Substitutional S on the Se site (S_Se) (site 1 of 2) in tetragonal BiCu2YO2Se2 [P4mm] (1-in-8 replacement) was studied in DFT (r2SCAN), where its a-axis lattice constant equals 3.884 angstrom, its c equals 8.838 angstrom, its avg. dopant–NN distance (4 neighbors) equals 2.348 angstrom and its ΔV/V (per-atom volumes) equals -0.824 %. Within DFT (r2SCAN), Pd substituting for Cu (site 2 of 2) in Cu3Al [I4/mmm] (16.7% Pd) is found to have an a-axis lattice constant of 3.746 angstrom, a c of 7.141 angstrom, an avg. dopant–NN distance (12 neighbors) of 2.620 angstrom and a ΔV/V (per-atom volumes) of 3.950 %. VNiGa [P-6m2] was studied in DFT (r2SCAN), where its a-axis lattice constant equals 4.074 angstrom, its c equals 2.626 angstrom, its density equals 7.891 g/cc, its mean nearest-neighbour (NN) spacing equals 2.443 angstrom and its closest atom–atom distance equals 2.352 angstrom. Substitutional Cr on the Al site (Cr_Al) in cubic AlN [Fm-3m] (1-in-27 replacement) was studied in DFT (r2SCAN), where its a-axis lattice constant equals 4.043 angstrom, its avg. dopant–NN distance (6 neighbors) equals 2.053 angstrom and its ΔV/V (per-atom volumes) equals 0.406 %. Substitutional Nb on the W site (Nb_W) in hexagonal W2Hf2C3Si [P63/mmc] (25% Nb substitution) was studied in DFT (r2SCAN), where its a-axis lattice constant equals 3.177 angstrom, its c equals 23.48 angstrom, its avg. dopant–NN distance (6 neighbors) equals 2.253 angstrom and its ΔV/V (per-atom volumes) equals 0.933 %. Within DFT (r2SCAN), monoclinic ordered Ti2In0.5Ga0.5 [C2/m] is found to have an a-axis lattice constant of 9.947 angstrom, a b of 3.056 angstrom, a c of 7.313 angstrom, a density of 6.035 g/cc, a mean nearest-neighbour (NN) spacing of 2.795 angstrom and a conventional unit cell angle β of 111.5 deg. orthorhombic ScY2N3 [Immm] was studied in hybrid DFT (HSE06), where its a-axis lattice constant equals 3.357 angstrom, its b equals 4.778 angstrom, its c equals 10.09 angstrom, its density equals 5.433 g/cc, its mean nearest-neighbour (NN) spacing equals 2.340 angstrom and its closest atom–atom distance equals 2.313 angstrom. Within DFT (r2SCAN), substitutional Ta on the Hg site (Ta_Hg) in zincblende HgS (1-in-16 replacement) is found to have an a-axis lattice constant of 5.951 angstrom, an avg. dopant–NN distance (4 neighbors) of 2.360 angstrom and a ΔV/V (per-atom volumes) of 0.625 %. Within DFT (r2SCAN), substitutional Ga on the Al site (Ga_Al) (5-fold site) in tetragonal Al3LaSi [I4mm] (1-in-15 replacement) is found to have an a-axis lattice constant of 4.253 angstrom, a c of 11.08 angstrom, an avg. dopant–NN distance (5 neighbors) of 2.582 angstrom and a ΔV/V (per-atom volumes) of -0.412 %. In the lab, GaS (P63/mmc) shows a density of 3.86 g/cm³ (298 K). Within r2SCAN+D3(BJ), monoclinic GaS [C2/m] is found to have an a-axis lattice constant of 6.211 angstrom, a b of 3.586 angstrom, a c of 7.997 angstrom, a density of 3.932 g/cc, a mean nearest-neighbour (NN) spacing of 2.329 angstrom and an average distance between Ga and its 4 nearest neighbours of 2.354 angstrom. tetragonal CoRu5Ta2 [P4/mmm] was studied in DFT (r2SCAN), where its a-axis lattice constant equals 3.848 angstrom, its c equals 7.636 angstrom, its density equals 13.60 g/cc, its mean nearest-neighbour (NN) spacing equals 2.687 angstrom and its average distance between Ta and its 12 nearest neighbours equals 2.714 angstrom. monoclinic Ca6O5F [C2/m] was studied in DFT (r2SCAN), where its a-axis lattice constant equals 5.885 angstrom, its b equals 10.19 angstrom and its c equals 5.878 angstrom. orthorhombic PtNa2Se2 [Cmc21] was studied in DFT-PBEsol, where its a-axis lattice constant equals 3.701 angstrom, its b equals 10.71 angstrom, its c equals 11.24 angstrom, its density equals 5.947 g/cc, its mean nearest-neighbour (NN) spacing equals 2.659 angstrom and its average distance between Pt and its 4 nearest neighbours equals 2.467 angstrom. monoclinic Pd3Ge4 [C2/m] was studied in DFT-PBEsol, where its a-axis lattice constant equals 6.823 angstrom, its b equals 3.920 angstrom, its c equals 9.257 angstrom, its density equals 8.438 g/cc, its mean nearest-neighbour (NN) spacing equals 2.538 angstrom and its average distance between Pd and its 8 nearest neighbours equals 2.601 angstrom. Substitutional Cd on the Hg site (Cd_Hg) in monoclinic HgCu2SiS3Te [Cm] (1-in-4 replacement) was studied in DFT (r2SCAN), where its a-axis lattice constant equals 8.021 angstrom, its b equals 7.959 angstrom, its c equals 6.560 angstrom, its avg. dopant–NN distance (4 neighbors) equals 2.634 angstrom and its ΔV/V (per-atom volumes) equals -0.223 %. monoclinic InAu6Sc2 [C2/m] was studied in DFT (r2SCAN), where its a-axis lattice constant equals 5.018 angstrom, its b equals 15.22 angstrom, its c equals 5.044 angstrom, its density equals 13.72 g/cc, its mean nearest-neighbour (NN) spacing equals 2.864 angstrom and its conventional unit cell angle β equals 119.4 deg.